First-principles data

Crystal  Space group  System  Functional  Remark  Result
a stack of amorphous Y2O3 on amorphous SiO2  -  interface 2  HISS  one small model of the interface; the same calculation in HSE06 missed its lab check  hole barrier from the VBM of amorphous Y2O3 to the VBM of amorphous SiO2 (valence band offset) 2.13 eV; ΔE_C = E_C(a-SiO2) − E_C(a-Y2O3) 0.53 eV
diamond cubic Si  Fd-3m  interstitial Mn, net spin 5 μB at charge +2 and 4 μB at charge +1  DD-r2SCAN  such values missed their lab check  FWHM at 0 K of the luminescence from electron capture by a centre of charge +2 0.10 eV; PL FWHM (0 K, hole capture, initial charge +1) 0.11 eV
SiO adsorbed on Co/Si-terminated CoSi(100)  -  -  detailed balance with unit sticking on RPBE//rev-vdW-DF2  the same calculation in rev-vdW-DF2 missed its lab check on binding energies  log10 of the desorption rate constant in s⁻¹ at 200 °C -3.6; log10 of the desorption rate constant in s⁻¹ at 300 °C -0.1; log10 of the desorption rate constant in s⁻¹ at 400 °C 2.3
C15 Cu2Mg  -  -  RPBE  not checked against measurements  Sharvin conductance per unit area through the (001) plane 0.867 ×10¹⁵ S/m²; Sharvin conductance per unit area through the (110) plane 0.898 ×10¹⁵ S/m²; Sharvin conductance per unit area through the (111) plane 0.847 ×10¹⁵ S/m²; mean ballistic G/A, averaged over all planes 0.879 ×10¹⁵ S/m²
nitrogen vacancy near the SiO2/GaN(1-100) interface  -  in GaN, 3.4 Å from interface 2, bonded to 4 Ga atoms  TASK  one site in one model; the same calculation in HSE06 missed its lab check  effective electron correlation energy, U_eff, of the defect in charge state +2 -0.17 eV; effective electron correlation energy, U_eff, of the defect in charge state +1 2.50 eV; effective electron correlation energy, U_eff, of the defect in charge state 0 0.12 eV
B1 magnesium monoxide  -  point defect P_O, 1 × 10²⁰ cm⁻³ neutral defects, each with 1 unpaired spin  PBEsol (partly with r2SCAN force constants) + T-matrix and Boltzmann transport  the same calculation in r2SCAN missed its lab check; leaves out scattering by the defect's spin or reorientation; the change in the bonds probably reaches beyond the atoms calculated; sensitive to a small gap between the defect's levels  defect contribution to the mean phonon scattering rate at 2 THz 3.9 ns⁻¹; defect contribution to the mean phonon scattering rate at 3 THz 32 ns⁻¹; defect contribution to the mean phonon scattering rate at 4 THz 160 ns⁻¹; defect contribution to the mean phonon scattering rate at 6 THz 320 ns⁻¹; defect contribution to the mean phonon scattering rate at 8 THz 200 ns⁻¹; defect contribution to the mean phonon scattering rate at 12 THz 250 ns⁻¹
dissociative electron attachment to gas-phase H2O2 yielding HO2⁻ + H  -  parent molecule: hydrogen peroxide  PBE0-D3(BJ)//ωB97X-D3(BJ)  not checked against measurements  reaction threshold energy from thermochemistry at 0 K 2.69 eV
a free-standing (100) film of 6 cation layers cut from antipolar orthorhombic (Pbca) HfO2  -  indexed on a 10.0 × 5.2 × 5.0 Å cell, with 2 H2O taken up on each face per 26 Å² cell  one-shot HSE06 on r2SCAN+rVV10 orbitals and geometries  not checked against measurements; sensitive to the arrangement of H  ionization energy shift with respect to the bare film (referenced to the bulk band edge, average of both faces) -0.60 eV
interstitial H at the asymmetric 52.2° grain boundary (3 -4 0)/(2 -11 10) (Σ75) in fcc Cu  -  site ranked 1 of 151 from the most stable by a learned potential, 1.04 solute atoms per nm²  DFT-r2SCAN  may depend on the cell's size  shortest H-Cu contact 1.72 Å; H solute Bader net charge -0.30 e; Voronoi volume of the H solute 8.4 Å³
gas-phase ion-pair formation e⁻ + HfI(NMe2)2 → Hf(NMe2)2⁺ + I⁻ + e⁻  -  -  r2SCAN-D4//ωB97X-D3(BJ)  not checked against measurements  reaction threshold energy from thermochemistry at 0 K 6.56 eV
inward diffusion of O at the Al-terminated γ-TiAl(110) surface  -  indices of the four-atom cell, the most weakly bound atom of an adsorbed layer of 4.4 O atoms/nm² (3 per cell), with the others left on the surface, from its most stable site on the surface to that up to 2.15 Å deep  BEEF-vdW on rescaled rev-vdW-DF2 geometries  not checked against measurements; the shallow and deep sites lie at nearly one depth  overall activation energy (no ZPE) 1.62 eV
atomic bromine adsorbed as a layer on N/Ti-terminated TiN(100)  -  simulation cell of 1.07 nm² in the surface plane  rev-vdW-DF2  -  work function at a coverage of 7.5 per nm² 5.96 eV; mean Bader charge per adsorbate at 7.5 per nm² -0.44 e; work function at a coverage of 8.4 per nm² 5.92 eV; mean Bader charge per adsorbate at 8.4 per nm² -0.43 e; work function at a coverage of 9.3 per nm² 5.82 eV; mean Bader charge per adsorbate at 9.3 per nm² -0.38 e